Simulation summary

A Ga atom (bonded to 5 O at 1.87 to 2.03 Å) in amorphous InGaZnO4 (cooled at 270 K/ps) (defect-free, quenched sample 1) was studied in LAK on r2SCAN geometries (remark: such values missed their lab check; a learned potential made the glass), where its C_Q(⁷¹Ga) equals 12.6 MHz.